At the r²SCAN+rVV10 level, LaNi2Au3Sb4 in Pc shows a formation energy of -0.41 eV/atom.
According to DFT-r2SCAN, Fe2Ni2Ir in C2 has a formation energy of -0.12 eV/atom.
According to DFT-r2SCAN, La3Sn in Pm-3n has a formation energy of -0.47 eV/atom.
According to DFT-r2SCAN, Ga5TiO4 in P63/mmc has a formation energy of -1.53 eV/atom.